DFT results

According to r2SCAN, a (201)-oriented TmMnGe surface (Pnma, #62) has a surface energy of 1.51 J/m2.
According to r2SCAN, Ti$_{5}$MnCo$_{6}$ (Cmmm, #65) has a shear modulus of 95 GPa and a Young's modulus of 238 GPa.
At the DD-r2SCANH with spin-orbit coupling level, ZnBe3Te4 (I-42m) shows a calculated band gap of 2.75 eV.
At the r2SCAN+U+rVV10 level, Cu2VO3(PO4) (Cc) shows a formation energy of -1.83 eV/atom.
According to a learned potential, on slabs that it relaxed and DFT didn't, Zr2CBi (P63/mmc) has a mean surface energy of the equilibrium shape, from slabs that a learned potential relaxed and DFT didn't of 1.57 J/m², a share of the equilibrium shape on its main form of face, from slabs that a learned potential relaxed and DFT didn't of 39 %, a flatness of the equilibrium shape, from slabs that a learned potential relaxed and DFT didn't of 1.234, an elongation of the equilibrium shape, from slabs that a learned potential relaxed and DFT didn't of 1 and a sphericity of the equilibrium shape, from slabs that a learned potential relaxed and DFT didn't of 0.94.
According to HSE06, tetragonal Mg$_{2}$TiO$_{4}$ has a calculated least direct gap of 5.31 eV, a density of 3.57 g/cm³ and an energy above competing phases of -5 meV/atom. In the lab, it shows a density of 3.52 g/cm³ (tetragonal).
At the G0W0 from r2SCAN level, SrBi$_{2}$O$_{4}$ (C2/m, #12) shows a calculated band gap by G0W0 of 4.19 eV.
According to HSEsol, BaCuSe$_{2}$ (P2$_{1}$/c, #14) has a magnetic moment of 0.00 μB/atom.
According to r2SCAN+rVV10, Pb$_{15}$TaTe$_{24}$ (P1, #1) has a volume of 33.8 Å³/atom.
According to the study of adsorption in HSE06 (starting from r2SCAN's structures), a (211)-oriented La$_{2}$PdCu$_{3}$ surface (Pmma, #51) has an adsorption energy of H by HSE06 of -0.648 eV, an adsorption energy of CO by HSE06 of -1.02 eV and an adsorption energy of H less that of CO by HSE06 of 0.37 eV.
At the r2SCAN+rVV10 level, CaZnBi$_{2}$ (P4/nmm, #129) shows a bulk modulus of 42 GPa.
According to HSE06, NaInW2O8 (P2/c) has a calculated band gap of 4.78 eV.